| formula | functional | remark | thermochemical reaction threshold ΔE(0 K) [eV] |
|---|---|---|---|
| gas-phase dissociative electron attachment e⁻ + GaMe3(PMe3) → GaMe2(PMe3) + CH3⁻ | B2GP-PLYP-D3(BJ)//ωB97X-D3(BJ) | not checked against measurements | 3.26 |
| dissociative electron attachment to gas-phase CuF(OH) yielding F⁻ and Cu(OH) | ωB97M-V//ωB97X-D3(BJ) | not checked against measurements; the double hybrid and the other functionals disagree | 0.53 |
| dissociative electron ionisation of an isolated SiHCl₂ molecule into SiHCl⁺, atomic chlorine and 2 outgoing electrons | CCSD(T)//ωB97X-D3(BJ) | not checked against measurements | 12.46 |
| gas-phase dissociative electron attachment e⁻ + Hf(NMe2)4 → Hf(NMe2)3⁻ + NMe2 | PBE0-D3(BJ)//ωB97X-D3(BJ) | not checked against measurements | 3.85 |
| gas-phase reaction e + BClI → BI + Cl⁺ + 2e | ωB97M-V//ωB97X-D3(BJ) | not checked against measurements | 16.66 |
| the gas-phase ion-pair formation e⁻ + CuCp2 → CuCp⁺ + Cp⁻ + e⁻ | B2GP-PLYP-D3(BJ)//ωB97X-D3(BJ) | not checked against measurements | 7.21 |
| the gas-phase ion-pair formation e⁻ + InHBr → InH⁺ + Br⁻ + e⁻ | CCSD(T)//ωB97X-D3(BJ) | not checked against measurements | 6.89 |
| the gas-phase dissociative ionization e⁻ + CoH2F → CoH2⁺ (rearranged) + F + 2 e⁻ | PBE0-D3(BJ)//ωB97X-D3(BJ) | not checked against measurements; a ground state's spin is unsure; a species has a lower, rearranged form | 10.42 |